Computed values

## BaPtZn in P-6m2, no. 187
PET-MAD-S 1.6 (machine-learned potential) results
lowest optical phonon at the zone centre (negative if imaginary): 69.48 cm⁻¹

## Sc3As2S in Immm
HISS results
lowest optical phonon at the zone centre (negative if imaginary): 123.8 cm⁻¹